Calculated properties

Calculations on the band of the C-O stretch of O bonded to C and three Mo (one mode per cell) at the reacting site after the step W(CO)6 → W(CO)5* + CO* on clean (110) surface of molybdenum (in-plane cell area of 1.1 nm²) with DFT-PBEsol (remark: such values missed their lab check in r2SCAN+rVV10; the product may have lower forms) yield a harmonic vibrational wavenumber ν̃ of 1047 1/cm. With RPBE at r²SCAN's lattice, we obtain for a defect pair of a sodium-on-zinc substitution and a silicon-on-zinc substitution in wurtzite zinc(II) oxide (charge +1, C1 symmetry, local vibrational mode: the 3rd highest of 4) (remark: its lab check passed, but had no case like this) an ω_harm of 811 1/cm. Calculations on Al on Ga's site next to a vacancy of Ga in wurtzite GaN (space group P63mc) (charge -2, C1 symmetry, further mode above the host's phonon bands: the 3rd highest of 4, largest on an N with 3 Ga as neighbours) with DFT (r2SCAN) yield an ω_harm of 768 1/cm. Calculations on a defect pair of a gallium-on-silicon substitution and oxygen at an interstitial site in 4H-carborundum (4H polytype, charge 0, Cs symmetry, local vibrational mode: the 2nd highest of 2, mostly of atoms other than the defect's O) with PBEsol at r²SCAN's lattice yield an ω_harm of 990 1/cm. Calculations on a defect pair of a nitrogen-on-oxygen substitution and a nitrogen-on-oxygen substitution in rocksalt magnesia (charge +2, D2h symmetry, local vibrational mode: the highest of 2, mainly a stretch of N-N) with PBEsol at r²SCAN's lattice (remark: its lab check passed, but had no case like this) yield an ω_harm of 1300 1/cm. With r²SCAN+rVV10, we obtain for a gain peak (mostly the C-H stretch of CH3 bonded to two Si) in the infrared difference spectrum (after less before, reacting groups only, field normal to the surface, 20 cm-1 line width) of the step SiMe3(NMe2) → SiMe3* + NMe2* on bare β-Si3N4(0001) (1.5 nm² cell) (remark: such values missed their lab check in r2SCAN+rVV10; the product may have lower forms) a harmonic vibrational wavenumber ν̃ of 2576 1/cm. With r²SCAN+rVV10, we obtain for the band of the Si-O stretch of OH bonded to Hf and Si (one mode per cell) at the reacting site after the step O-HfCl3* + H2O2 → O-HfCl2(OOH)* + HCl (earlier: HfCl4 binds at O-H and loses Cl as HCl) on (101) surface of α-cristobalite SiO₂ with 4.9 Q³ silanols/nm² (in-plane cell area of 1.6 nm²) (remark: such values missed their lab check in r2SCAN+rVV10; the product may have lower forms; less sure, as it couples to atoms that were held) a harmonic vibrational wavenumber ν̃ of 828 1/cm and a harmonic frequency with H replaced by D of 812 1/cm. With DFT-PBEsol, we obtain for a defect pair of a tantalum-on-tungsten substitution and hydrogen at an interstitial site in 2H-tungsten disulphide (2H polytype, at the measured lattice, charge 0, C2v symmetry, local vibrational mode: the 3rd highest of 4) an ω_harm of 659 1/cm. Calculations on C on O's site next to Hf on Zr's site in monoclinic ZrO2 (space group P21/c) (charge +4, at a 3-fold site of O, C1 symmetry, local vibrational mode: the highest of 3) with PBEsol at r²SCAN's lattice (remark: its lab check passed, but had no case like this; the structure may be metastable in r2SCAN) yield an ω_harm of 1281 1/cm. With r²SCAN+rVV10, we obtain for a gain peak (mostly the Si-H stretch of SiH bonded to Ge and two Si) in the infrared difference spectrum (after less before, reacting groups only, field normal to the surface, 20 cm-1 line width) of the step SiH3CH3(g) → SiH2CH3* + H* (at two bonded surface atoms (bare Ge and bare Ge)) on Si(110) covered with hydrogen except at the reacting site (in-plane cell area of 1.3 nm²) (remark: the product may have lower forms) a harmonic vibrational wavenumber ν̃ of 2149 1/cm. With rev-vdW-DF2, we obtain for the band of the rock of CH3 bonded to Si (4 modes per cell) at the reacting site after the step O-H* + SiMe2(NMe2)2 → O-SiMe2(NMe2)* + HNMe2 on hydroxylated α-Al₂O₃(0001) surface with 15.3 bridging OH groups per nm² (in-plane cell area of 1.4 nm²) (remark: such values missed their lab check in r2SCAN+rVV10; the product may have lower forms) an intensity-weighted band center in the harmonic approximation of 782 1/cm. Calculations on a gain peak (mostly the rock of CH3 bonded to N) in the infrared difference spectrum (after less before, reacting groups only, field normal to the surface, 20 cm-1 line width) of the step O-H* + Hf(NMe2)4 → O-Hf(NMe2)3* + HNMe2 on Si₀.₅Ge₀.₅(100) surface with OH on the dimer Si and H on the dimer Ge, in a zigzag pattern along each row (in-plane cell area of 1.2 nm²) with r²SCAN+rVV10 (remark: one random arrangement of the alloy; the product may have lower forms) yield a harmonic vibrational wavenumber ν̃ of 1282 1/cm. Calculations on the band of the rock of CH3 bonded to Si (mixed with the antisymmetric Si-C stretch of CH3 bonded to Si; the 3rd highest in wavenumber of 3 such; 2 modes per cell) at the reacting site after the step SiMe3(NMe2) → SiMe3* + NMe2* on pristine InAs(110) (in-plane cell area of 1.6 nm²) with DFT-PBEsol (remark: the product may have lower forms) yield an intensity-weighted band center in the harmonic approximation of 673 1/cm. With DFT (r2SCAN), we obtain for a defect pair of a beryllium-on-indium substitution and an oxygen-on-phosphorus substitution in zincblende indium(III) phosphide (charge 0, C3v symmetry, local vibrational mode: the 7th highest of 8, 2-fold degenerate, in a phonon gap) (remark: its lab check passed, but had no case like this) an ω_harm of 229 1/cm. With PBEsol at r²SCAN's lattice, we obtain for a defect pair of a carbon-on-arsenic substitution and hydrogen at an interstitial site in cubic aluminium arsenide (charge 0, C3v symmetry, local vibrational mode: the 2nd highest of 9, 2-fold degenerate) a harmonic vibrational frequency (64-site supercell, single k-point) of 677 1/cm. Calculations on the band of the skeletal bend at Mo bonded to five F and three Ru (mixed with the skeletal bend at Ru bonded to F and 9 Ru; one mode per cell) at the reacting site after the step MoF6 → MoF5* + F* on clean (0001) surface of ruthenium (in-plane cell area of 1.0 nm²) with DFT-PBEsol (remark: such values missed their lab check in r2SCAN+rVV10; the product may have lower forms) yield a harmonic vibrational wavenumber ν̃ of 307 1/cm. Calculations on a defect pair of a gallium substitutional and oxygen at an interstitial site in diamond-cubic germanium (space group Fd3̄m) (at the measured lattice, charge -1, C1 but nearly Cs symmetry, local vibrational mode: the 2nd highest of 2) with hybrid DFT (HSE06) yield a harmonic vibrational frequency (64-site supercell, single k-point) of 449 1/cm. Calculations on the band of the bend of OH bonded to two Hf (the 3rd highest in wavenumber of 7 such; 2 modes per cell) at the reacting site before the step O-H* + O-Hf(OH)3* → (O)2Hf(OH)2* + H2O (earlier: HfCl4 binds at O-H and loses Cl as HCl, then H2O replaces the grafted group's Cl with OH, releasing HCl (three times)) on hydroxylated (1̄11) face of monoclinic-phase HfO₂ with singly coordinated OH at 2.3 nm⁻² and bridging OH at 2.3 nm⁻² (in-plane cell area of 1.3 nm²) with r²SCAN+rVV10 (remark: such values missed their lab check in r2SCAN+rVV10) yield an intensity-weighted band center in the harmonic approximation of 834 1/cm and a harmonic frequency with H replaced by D of 613 1/cm. With HSE06 at r²SCAN's lattice, we obtain for a defect pair of a cadmium-on-gallium substitution and an oxygen-on-phosphorus substitution in zincblende gallium(III) phosphide (space group F4̄3m) (charge -2, Cs symmetry, local vibrational mode: the only one) a harmonic vibrational frequency (64-site supercell, single k-point) of 639 1/cm. With r²SCAN+rVV10, we obtain for the band of the umbrella of CH3 bonded to C (3 modes per cell) at the reacting site before the step O-SiH2(NHtBu)* + H2O → O-SiH2(OH)* + tBuNH2 (earlier: SiH2(NHtBu)2 binds at O-H and loses NHtBu as tBuNH2) on a-InGaZnO₄ (6.9 OH/nm²) (in-plane cell area of 1.2 nm²) (remark: such values missed their lab check in r2SCAN+rVV10; one small patch, and a learned potential made the glass) an intensity-weighted band center in the harmonic approximation of 1390 1/cm and a harmonic frequency with H replaced by D of 1078 1/cm. With DFT (r2SCAN), we obtain for a defect pair of a nitrogen-on-oxygen substitution and a phosphorus-on-silicon substitution in tetragonal zirconium orthosilicate (space group I4₁/amd) (charge 0, Cs symmetry, local vibrational mode: the 2nd highest of 2, in a phonon gap) (remark: its lab check passed, but had no case like this; may lie within the host's longitudinal optical band) an ω_harm of 698 1/cm and a localised-mode wavenumber in the harmonic approximation for ¹⁵N rather than ¹⁴N on the defect's N site of 693 1/cm. With RPBE at r²SCAN's lattice, we obtain for a defect pair of a scandium-site vacancy and hydrogen at an interstitial site in C-type scandium(III) oxide (charge 0, C1 symmetry, local vibrational mode: the highest of 4, mainly a stretch of O-H) (remark: rough, as the stretch pulls hard on its neighbours) an ω_harm of 3306 1/cm. With r²SCAN+rVV10, we obtain for the band of the rock of CH2 bonded to C and Ru (mixed with the rock of CH3 bonded to C; C-C stretch of CH3 bonded to C; the higher in wavenumber of 2 such; one mode per cell) at the reacting site after the step Ru(dmbd)(CO)3 → Ru(dmbd)(CO)2* + CO* (dmbd = 2,3-dimethylbutadiene) on bare W(110) (1.1 nm² cell) (remark: such values missed their lab check in r2SCAN+rVV10; the product may have lower forms) a harmonic vibrational wavenumber ν̃ of 1204 1/cm. Calculations on the band of the bend of OH bonded to Hf and two La (the 3rd highest in wavenumber of 3 such; one mode per cell) at the reacting site after the step O-H* + HfCl4 → O-HfCl3* + HCl on (0001)-oriented hexagonal La₂O₃ with a hydroxylated surface (OH coverage: 10.0 nm⁻²) (in-plane cell area of 1.2 nm²) with rev-vdW-DF2 (remark: such values missed their lab check in r2SCAN+rVV10; one of several forms of this termination; the product may have lower forms) yield a harmonic vibrational wavenumber ν̃ of 762 1/cm.